C15 LaNi2 [Fd-3m], r2SCAN structure / r²SCAN with spin–orbit coupling + Boltzmann transport with a constant relaxation time (remark: the same calculation in r2SCAN missed its lab check on Hall coefficients for a constant mean free path) / weak-field ordinary Hall coefficient at 295 K 2.62 ×10⁻¹⁰ m³/C
Sn5Ba [P6/mmm], at the r2SCAN equilibrium geometry / PBEsol + Boltzmann transport with a constant relaxation time (remark: the same calculation in r2SCAN missed its lab check on Hall coefficients for a constant mean free path; so anisotropic that a polycrystal's value can lie far from the mean) / low-field Hall coefficient R0 for H ∥ a at T = 295 K 1.70 ×10⁻¹⁰ m³/C / ordinary part of the weak-field Hall coefficient at 295 K for H//c (RH < 0 if electron-like) -0.760 ×10⁻¹⁰ m³/C / ordinary ⟨RH⟩ (295 K, B → 0, orientation average) 0.880 ×10⁻¹⁰ m³/C
V3GeN [Cmcm], DFT-r2SCAN optimised structure, a0 < c0 < b0 / LAK + Boltzmann transport with a constant mean free path (remark: the same calculation in r2SCAN missed its lab check; a lower, magnetic state may exist; a component's sign depends on the scattering that is assumed) / low-field Hall coefficient R0 for H ∥ a at T = 295 K 0.224 ×10⁻¹⁰ m³/C / ordinary low-field Hall coefficient RH for B ∥ b at 295 K (negative for electrons) -0.931 ×10⁻¹⁰ m³/C / ordinary part of the weak-field Hall coefficient at 295 K for H//c (RH < 0 if electron-like) -3.81 ×10⁻¹⁰ m³/C / ordinary ⟨RH⟩ (295 K, B → 0, orientation average) -1.50 ×10⁻¹⁰ m³/C
Pt5Ca [P6/mmm], at the r2SCAN equilibrium geometry / PBEsol + Boltzmann transport with a constant relaxation time (remark: the same calculation in r2SCAN missed its lab check on Hall coefficients for a constant mean free path; the mean Hall coefficient's sign depends on the scattering that is assumed) / low-field Hall coefficient R0 for H ∥ a at T = 295 K 0.756 ×10⁻¹⁰ m³/C / ordinary part of the weak-field Hall coefficient at 295 K for H//c (RH < 0 if electron-like) 1.95 ×10⁻¹⁰ m³/C / ordinary ⟨RH⟩ (295 K, B → 0, orientation average) 1.16 ×10⁻¹⁰ m³/C
CuAgO2 [C2/m], relaxed using the r2SCAN functional, b the shortest axis and a the longest / PBEsol + Boltzmann transport with a constant mean free path (remark: the same calculation in r2SCAN missed its lab check; it has a gap, or nearly one, in some functional, so may be no metal; the lattice has imaginary phonons at 295 K in one or more functionals; so anisotropic that a polycrystal's value can lie far from the mean) / ordinary ⟨RH⟩ (295 K, B → 0, orientation average) -4.89 ×10⁻¹⁰ m³/C
HfNi4P2 [P42/mnm], r2SCAN structure / LAK + Boltzmann transport with a constant relaxation time (remark: the same calculation in r2SCAN missed its lab check on Hall coefficients for a constant mean free path) / low-field Hall coefficient R0 for H ∥ a at T = 295 K 1.12 ×10⁻¹⁰ m³/C / ordinary part of the weak-field Hall coefficient at 295 K for H//c (RH < 0 if electron-like) 2.67 ×10⁻¹⁰ m³/C / ordinary ⟨RH⟩ (295 K, B → 0, orientation average) 1.64 ×10⁻¹⁰ m³/C
Ir4Si5 [P21/m], r2SCAN-optimized geometry with lattice parameters b < a < c / r²SCAN + Boltzmann transport with a constant relaxation time (remark: this method missed its lab check on Hall coefficients for a constant mean free path; so anisotropic that a polycrystal's value can lie far from the mean) / ordinary ⟨RH⟩ (295 K, B → 0, orientation average) -5.64 ×10⁻¹⁰ m³/C
Hg [Im-3m], at the r2SCAN equilibrium geometry / PBEsol + Boltzmann transport with a constant relaxation time (remark: the same calculation in r2SCAN missed its lab check on Hall coefficients for a constant mean free path; the lattice has imaginary phonons at 295 K in one or more functionals) / weak-field ordinary Hall coefficient at 295 K -5.50 ×10⁻¹⁰ m³/C
InRhLi2 [F-43m], at the r2SCAN equilibrium geometry / r²SCAN with spin–orbit coupling + Boltzmann transport with a constant mean free path (remark: the same calculation in r2SCAN missed its lab check; the mean Hall coefficient's sign depends on the scattering that is assumed) / weak-field ordinary Hall coefficient at 295 K -0.365 ×10⁻¹⁰ m³/C
NaCl-type SnP / RPBE + Boltzmann transport with electron-phonon scattering (remark: the same calculation in r2SCAN missed its lab check on Hall coefficients for a constant mean free path) / weak-field ordinary Hall coefficient at 295 K -2.27 ×10⁻¹⁰ m³/C / 295 K carrier Hall mobility (phonon scattering only) 21 cm2/V·s
Sn3Ca [Pm-3m], at the r2SCAN equilibrium geometry / LAK + Boltzmann transport with a constant mean free path (remark: the same calculation in r2SCAN missed its lab check; the lattice has imaginary phonons at 295 K in one or more functionals) / weak-field ordinary Hall coefficient at 295 K 2.88 ×10⁻¹⁰ m³/C
Ru2LaSi2 [I4/mmm], at the r2SCAN equilibrium geometry / HSE06 + Boltzmann transport with a constant relaxation time (remark: the same calculation in r2SCAN missed its lab check on Hall coefficients for a constant mean free path; so anisotropic that a polycrystal's value can lie far from the mean) / low-field Hall coefficient R0 for H ∥ a at T = 295 K 4.00 ×10⁻¹⁰ m³/C / ordinary part of the weak-field Hall coefficient at 295 K for H//c (RH < 0 if electron-like) 3.80 ×10⁻¹⁰ m³/C / ordinary ⟨RH⟩ (295 K, B → 0, orientation average) 3.94 ×10⁻¹⁰ m³/C
BaCu2As2 [I4/mmm], r2SCAN structure / HSE06 + Boltzmann transport with a constant mean free path (remark: the same calculation in r2SCAN missed its lab check) / low-field Hall coefficient R0 for H ∥ a at T = 295 K 1.30 ×10⁻¹⁰ m³/C / ordinary part of the weak-field Hall coefficient at 295 K for H//c (RH < 0 if electron-like) 1.21 ×10⁻¹⁰ m³/C / ordinary ⟨RH⟩ (295 K, B → 0, orientation average) 1.27 ×10⁻¹⁰ m³/C
Ag5Pb2O6 [P-31m], r2SCAN structure / r²SCAN with spin–orbit coupling + Boltzmann transport with a constant mean free path (remark: the same calculation in r2SCAN missed its lab check) / low-field Hall coefficient R0 for H ∥ a at T = 295 K -7.12 ×10⁻¹⁰ m³/C / ordinary part of the weak-field Hall coefficient at 295 K for H//c (RH < 0 if electron-like) -12.8 ×10⁻¹⁰ m³/C / ordinary ⟨RH⟩ (295 K, B → 0, orientation average) -9.00 ×10⁻¹⁰ m³/C
TlCu4S3 [P4/mmm], r2SCAN structure / LAK + Boltzmann transport with a constant mean free path (remark: the same calculation in r2SCAN missed its lab check; so anisotropic that a polycrystal's value can lie far from the mean) / low-field Hall coefficient R0 for H ∥ a at T = 295 K 6.29 ×10⁻¹⁰ m³/C / ordinary part of the weak-field Hall coefficient at 295 K for H//c (RH < 0 if electron-like) 7.71 ×10⁻¹⁰ m³/C / ordinary ⟨RH⟩ (295 K, B → 0, orientation average) 6.76 ×10⁻¹⁰ m³/C
Ti2P [P-62m], at the r2SCAN equilibrium geometry / r²SCAN + Boltzmann transport with a constant mean free path (remark: this method missed its lab check) / low-field Hall coefficient R0 for H ∥ a at T = 295 K -3.71 ×10⁻¹⁰ m³/C / ordinary part of the weak-field Hall coefficient at 295 K for H//c (RH < 0 if electron-like) -3.75 ×10⁻¹⁰ m³/C / ordinary ⟨RH⟩ (295 K, B → 0, orientation average) -3.72 ×10⁻¹⁰ m³/C
Ta3S2 [Aem2], r2SCAN structure, axes c < a < b / HSE06 + Boltzmann transport with a constant relaxation time (remark: the same calculation in r2SCAN missed its lab check on Hall coefficients for a constant mean free path; its Fermi surface is small, so slight doping could change this greatly; it may really have a gap in this method; so anisotropic that a polycrystal's value can lie far from the mean) / low-field Hall coefficient R0 for H ∥ a at T = 295 K 390 ×10⁻¹⁰ m³/C / ordinary low-field Hall coefficient RH for B ∥ b at 295 K (negative for electrons) 95.2 ×10⁻¹⁰ m³/C / ordinary part of the weak-field Hall coefficient at 295 K for H//c (RH < 0 if electron-like) -276 ×10⁻¹⁰ m³/C / ordinary ⟨RH⟩ (295 K, B → 0, orientation average) 69.8 ×10⁻¹⁰ m³/C
B2 AuY / r²SCAN + Boltzmann transport with electron-phonon scattering (remark: this method missed its lab check on Hall coefficients for a constant mean free path; may not be converged) / weak-field ordinary Hall coefficient at 295 K 0.129 ×10⁻¹⁰ m³/C / 295 K carrier Hall mobility (phonon scattering only) 0.49 cm2/V·s
Bi4Ba3Li4 [Immm], r2SCAN-relaxed structure, a < b < c / LAK + Boltzmann transport with a constant relaxation time (remark: the same calculation in r2SCAN missed its lab check on Hall coefficients for a constant mean free path; without dispersion, so weakly bound layers or chains may lie too far apart; so anisotropic that a polycrystal's value can lie far from the mean) / low-field Hall coefficient R0 for H ∥ a at T = 295 K 26.9 ×10⁻¹⁰ m³/C / ordinary low-field Hall coefficient RH for B ∥ b at 295 K (negative for electrons) 168 ×10⁻¹⁰ m³/C / ordinary part of the weak-field Hall coefficient at 295 K for H//c (RH < 0 if electron-like) 24.5 ×10⁻¹⁰ m³/C / ordinary ⟨RH⟩ (295 K, B → 0, orientation average) 73.1 ×10⁻¹⁰ m³/C
Y5Ge4 [Cmce], relaxed using the r2SCAN functional, b the shortest axis and a the longest / LAK + Boltzmann transport with a constant mean free path (remark: the same calculation in r2SCAN missed its lab check; so anisotropic that a polycrystal's value can lie far from the mean) / low-field Hall coefficient R0 for H ∥ a at T = 295 K 12.9 ×10⁻¹⁰ m³/C / ordinary low-field Hall coefficient RH for B ∥ b at 295 K (negative for electrons) 5.72 ×10⁻¹⁰ m³/C / ordinary part of the weak-field Hall coefficient at 295 K for H//c (RH < 0 if electron-like) 2.43 ×10⁻¹⁰ m³/C / ordinary ⟨RH⟩ (295 K, B → 0, orientation average) 7.02 ×10⁻¹⁰ m³/C
LaPdCd2 [Cmcm], r2SCAN structure, axes a < c < b / PBEsol + Boltzmann transport with a constant mean free path (remark: the same calculation in r2SCAN missed its lab check; a component's sign depends on the scattering that is assumed; so anisotropic that a polycrystal's value can lie far from the mean) / low-field Hall coefficient R0 for H ∥ a at T = 295 K 2.40 ×10⁻¹⁰ m³/C / ordinary low-field Hall coefficient RH for B ∥ b at 295 K (negative for electrons) 4.03 ×10⁻¹⁰ m³/C / ordinary part of the weak-field Hall coefficient at 295 K for H//c (RH < 0 if electron-like) 4.15 ×10⁻¹⁰ m³/C / ordinary ⟨RH⟩ (295 K, B → 0, orientation average) 3.52 ×10⁻¹⁰ m³/C
PdLi [P-6m2] / RPBE + Boltzmann transport with electron-phonon scattering (remark: the same calculation in r2SCAN missed its lab check on Hall coefficients for a constant mean free path; so anisotropic that a polycrystal's value can lie far from the mean) / low-field Hall coefficient R0 for H ∥ a at T = 295 K -1.88 ×10⁻¹⁰ m³/C / ordinary part of the weak-field Hall coefficient at 295 K for H//c (RH < 0 if electron-like) -1.35 ×10⁻¹⁰ m³/C / ordinary ⟨RH⟩ (295 K, B → 0, orientation average) -1.70 ×10⁻¹⁰ m³/C / phonon-limited Hall mobility at 295 K from direction-averaged transport coefficients 50 cm2/V·s
Ag2Na [Fd-3m], at the r2SCAN equilibrium geometry / LAK + Boltzmann transport with a constant mean free path (remark: the same calculation in r2SCAN missed its lab check) / weak-field ordinary Hall coefficient at 295 K -1.66 ×10⁻¹⁰ m³/C
GaAu2 [Cmc21], DFT-r2SCAN optimised structure, a0 < c0 < b0 / r²SCAN with spin–orbit coupling + Boltzmann transport with a constant mean free path (remark: the same calculation in r2SCAN missed its lab check) / low-field Hall coefficient R0 for H ∥ a at T = 295 K -3.31 ×10⁻¹⁰ m³/C / ordinary low-field Hall coefficient RH for B ∥ b at 295 K (negative for electrons) 3.15 ×10⁻¹⁰ m³/C / ordinary part of the weak-field Hall coefficient at 295 K for H//c (RH < 0 if electron-like) 8.10 ×10⁻¹⁰ m³/C / ordinary ⟨RH⟩ (295 K, B → 0, orientation average) 2.65 ×10⁻¹⁰ m³/C
Pd3YS4 [Pm-3n], at the r2SCAN equilibrium geometry / HSE06 + Boltzmann transport with a constant relaxation time (remark: the same calculation in r2SCAN missed its lab check on Hall coefficients for a constant mean free path; the mean Hall coefficient's sign depends on the scattering that is assumed) / weak-field ordinary Hall coefficient at 295 K -4.76 ×10⁻¹⁰ m³/C
Bi3Sr [Pm-3m], at the r2SCAN equilibrium geometry / r²SCAN + Boltzmann transport with a constant relaxation time (remark: this method missed its lab check on Hall coefficients for a constant mean free path; without dispersion, so weakly bound layers or chains may lie too far apart) / weak-field ordinary Hall coefficient at 295 K 1.03 ×10⁻¹⁰ m³/C
Cu4KSe3 [P4/mmm], at the r2SCAN equilibrium geometry / LAK + Boltzmann transport with a constant relaxation time (remark: the same calculation in r2SCAN missed its lab check on Hall coefficients for a constant mean free path; so anisotropic that a polycrystal's value can lie far from the mean) / low-field Hall coefficient R0 for H ∥ a at T = 295 K 10.9 ×10⁻¹⁰ m³/C / ordinary part of the weak-field Hall coefficient at 295 K for H//c (RH < 0 if electron-like) 3.01 ×10⁻¹⁰ m³/C / ordinary ⟨RH⟩ (295 K, B → 0, orientation average) 8.30 ×10⁻¹⁰ m³/C
TiP-type ZrAs, at the r2SCAN equilibrium geometry / r²SCAN with spin–orbit coupling + Boltzmann transport with a constant mean free path (remark: the same calculation in r2SCAN missed its lab check) / low-field Hall coefficient R0 for H ∥ a at T = 295 K -13.3 ×10⁻¹⁰ m³/C / ordinary part of the weak-field Hall coefficient at 295 K for H//c (RH < 0 if electron-like) -6.41 ×10⁻¹⁰ m³/C / ordinary ⟨RH⟩ (295 K, B → 0, orientation average) -11.0 ×10⁻¹⁰ m³/C
CaZn2Ge2 [I4/mmm], r2SCAN structure / LAK + Boltzmann transport with a constant relaxation time (remark: the same calculation in r2SCAN missed its lab check on Hall coefficients for a constant mean free path; a component's sign depends on the scattering that is assumed) / low-field Hall coefficient R0 for H ∥ a at T = 295 K 6.10 ×10⁻¹⁰ m³/C / ordinary part of the weak-field Hall coefficient at 295 K for H//c (RH < 0 if electron-like) 2.75 ×10⁻¹⁰ m³/C / ordinary ⟨RH⟩ (295 K, B → 0, orientation average) 4.99 ×10⁻¹⁰ m³/C
hexagonal ZrP, at the r2SCAN equilibrium geometry / HSE06 + Boltzmann transport with a constant relaxation time (remark: the same calculation in r2SCAN missed its lab check on Hall coefficients for a constant mean free path) / low-field Hall coefficient R0 for H ∥ a at T = 295 K -18.6 ×10⁻¹⁰ m³/C / ordinary part of the weak-field Hall coefficient at 295 K for H//c (RH < 0 if electron-like) -6.79 ×10⁻¹⁰ m³/C / ordinary ⟨RH⟩ (295 K, B → 0, orientation average) -14.7 ×10⁻¹⁰ m³/C
Al2SrH2 [P-3m1], at the r2SCAN equilibrium geometry / r²SCAN with spin–orbit coupling + Boltzmann transport with a constant relaxation time (remark: the same calculation in r2SCAN missed its lab check on Hall coefficients for a constant mean free path; the mean Hall coefficient's sign depends on the scattering that is assumed) / low-field Hall coefficient R0 for H ∥ a at T = 295 K -56.4 ×10⁻¹⁰ m³/C / ordinary part of the weak-field Hall coefficient at 295 K for H//c (RH < 0 if electron-like) 126 ×10⁻¹⁰ m³/C / ordinary ⟨RH⟩ (295 K, B → 0, orientation average) 4.30 ×10⁻¹⁰ m³/C
Hg7Rb2 [P-3m1], at the r2SCAN equilibrium geometry / r²SCAN + Boltzmann transport with a constant mean free path (remark: this method missed its lab check; the bands' parts of the mean Hall coefficient nearly cancel, so unequal scattering could change even its sign) / low-field Hall coefficient R0 for H ∥ a at T = 295 K -4.45 ×10⁻¹⁰ m³/C / ordinary part of the weak-field Hall coefficient at 295 K for H//c (RH < 0 if electron-like) 2.39 ×10⁻¹⁰ m³/C / ordinary ⟨RH⟩ (295 K, B → 0, orientation average) -2.17 ×10⁻¹⁰ m³/C